Calculated properties

* CH3CH2I* dissociation to C2H5* and I* on the Rh(111) surface with 1.9 preadsorbed EtCp ligands per nm², 1.57 nm² surface supercell: RPBE//rev-vdW-DF2 (remark: any barrier to entering the layer is left out) transition-state energy referenced to the vapor-phase reactant 0.27 eV
* the reaction Ru(CH2CHCHCH2)(PhEt)* → Ru(cyclo[C(CH2CH2)CHCHCHCHCH])(CH2CHCHCH2)* + H* on Ru(10-15) precovered with 5.9 CO per nm², 1.69 nm² cell, PhEt: ethylbenzene: r²SCAN+rVV10//rev-vdW-DF2 (remark: the same calculation in rev-vdW-DF2 missed its lab check on clean surfaces' barriers; any barrier to entering the layer is left out) transition-state energy referenced to the vapor-phase reactant -3.47 eV